{"formula": "methylated amorphous SiO2 with 2.8 Si-CH3/nm² and 1.4 OH/nm² (model of SiOCH)", "case": "reaction O-H* + Hf(MeCp)2Me(OMe) → O-Hf(MeCp)2(OMe)* + CH4 (Hf(MeCp)2Me(OMe) = methoxo(methyl)bis(methylcyclopentadienyl)hafnium), 1.45 nm² cell, gas at 10 Pa", "xc": "transition-state theory on ωB97M-V//r²SCAN+rVV10", "remark": "r2SCAN+rVV10 missed its lab check on sticking probabilities; one patch of a glass that a learned potential made; the slab may have a lower form; with estimated vibrations", "log10 k_fwd (k_fwd in s⁻¹, adsorbed reactant) at 250 °C": 5.5}